First-principles data

When the Ir_5 cluster on fluorinated α-Al2O3(0001) (15.3 bridging F/nm²) (most stable of the structures adsorbed flat) is calculated with r2SCAN+rVV10 (remark: the flat form isn't level), the minimum Ir-Ir interatomic distance in the cluster is 2.29 angstrom, the min. distance to a surface fluorine atom is 3.20 angstrom, the cluster net charge from Bader analysis is 0.08 e, the Hirshfeld net spin population N↑ − N↓ of the cluster is 7.0 μ_B and the adhesion energy of the cluster to the support, without cluster relaxation energy (positive = attractive) is 0.61 eV.